First-principles data

compound  space group  method  remark  net magnetic moment [μB/atom]
Y3Ni6N  Pm, #6  r2SCAN  the magnetic order is undecided  0.1